Computed values

Within transition-state theory on r2SCAN+rVV10, the reaction Si-CH3 + H2 → Si-H + CH4 of one molecule with one Si-CH3 bond in hydrogenated amorphous silicon carbonitride (SiCN:H) with 39% H (modelled as Si36N22C28H54) (at one 1.87 Å bond picked as typical, with the attacked Si bonded to 1 H and 3 C, and the leaving C to 3 H and 1 Si at angles of 105°, 113° and 114° to the bond) (remark: not checked against measurements; the glass is a bond-switching model; other bonds change too; no tunnelling or back reaction) is found to have a log10 of the frequency factor in s⁻¹ at 900 °C, zero-point term included of 9.8.